L12 Pt3Cu (space group Pm-3m) / r²SCAN / total magnetic moment per atom 0.00 μB/atom
orthorhombic KZr14S12 (space group Cmmm) / r²SCAN / total magnetic moment per atom 0.00 μB/atom
rhombohedral Sc4Ti3ReN8 (space group R-3m) / r²SCAN / total magnetic moment per atom 0.00 μB/atom
monoclinic LiTl11Pa4F32 (space group Pm) / PBE0 / total magnetic moment per atom 0.00 μB/atom
orthorhombic Sr3NiAs2S2 (space group Cmcm) / r²SCAN / total magnetic moment per atom 0.00 μB/atom
monoclinic LaAsN2 (space group P21/c) / r²SCAN / total magnetic moment per atom 0.00 μB/atom
orthorhombic SrMgGe (space group Pnma) / r²SCAN / total magnetic moment per atom 0.00 μB/atom
trigonal BiCdSbO6 (space group P312) / HSE06 / total magnetic moment per atom 0.00 μB/atom
orthorhombic InTaN2 (space group Pna21) / r²SCAN / total magnetic moment per atom 0.00 μB/atom
SrPa2O6 (space group I4/mmm) / r²SCAN / total magnetic moment per atom 0.00 μB/atom
Sc16Al5N12 (space group Pmma) / r²SCAN / total magnetic moment per atom 0.00 μB/atom
rhombohedral PtSnGe (space group R-3m) / r²SCAN / total magnetic moment per atom 0.00 μB/atom
rhombohedral Na2Li4LaSb2As (space group R3m) / r2SCAN+rVV10 / total magnetic moment per atom 0.00 μB/atom
monoclinic Ta3O6N (space group Cm) / HSE06 / total magnetic moment per atom 0.00 μB/atom
rhombohedral CaNi5In (space group R-3m) / r²SCAN (remark: the magnetic order is undecided) / total magnetic moment per atom 0.00 μB/atom
orthorhombic SrSc2Te4 (space group Pnma) / r2SCAN+rVV10 / total magnetic moment per atom 0.00 μB/atom
rhombohedral Na12CaO7 (space group R-3) / r2SCAN+rVV10 / total magnetic moment per atom 0.00 μB/atom
Bi2Zr6O15 (space group P-1) / PBEsol / total magnetic moment per atom 0.00 μB/atom
triclinic Nb2MoO6(SO4)2 (space group P-1) / r2SCAN+rVV10 / total magnetic moment per atom 0.00 μB/atom
CaV17B36 (space group P6/mmm) / r²SCAN / total magnetic moment per atom 0.00 μB/atom
SrPbO3 (space group R-3) / r²SCAN / total magnetic moment per atom 0.00 μB/atom
tetragonal AgCdZnAlS4 (space group I-4) / r2SCAN+rVV10 / total magnetic moment per atom 0.00 μB/atom
monoclinic CsY3Ga2Te4 (space group P2/m) / r2SCAN+rVV10 / total magnetic moment per atom 0.00 μB/atom
monoclinic MnTi3O8 (space group C2/m) / r2SCAN+U (remark: the magnetic order is undecided) / total magnetic moment per atom 0.25 μB/atom
monoclinic Sr2SnGe3(PO4)6 (space group Cm) / PBEsol / total magnetic moment per atom 0.00 μB/atom
hexagonal Sr3La2Pb3 (space group P63/mcm) / r²SCAN / total magnetic moment per atom 0.00 μB/atom
monoclinic Li2Ni23O24 (space group P2/m) / r2SCANh (remark: the magnetic order is undecided) / total magnetic moment per atom 0.04 μB/atom
orthorhombic MgSnS2 (space group Pnma) / r²SCAN / total magnetic moment per atom 0.00 μB/atom
trigonal RbAg2Se2 (space group P-3m1) / r²SCAN / total magnetic moment per atom 0.00 μB/atom
triclinic MnZn7In16Sn8Sb31I (space group P1) / r2SCAN+rVV10 (remark: the magnetic order is undecided) / total magnetic moment per atom 0.00 μB/atom
orthorhombic AgAu2Al3O6 (space group Cmcm) / r²SCAN / total magnetic moment per atom 0.00 μB/atom
monoclinic Ag3Ga2Te5 (space group C2) / r²SCAN / total magnetic moment per atom 0.00 μB/atom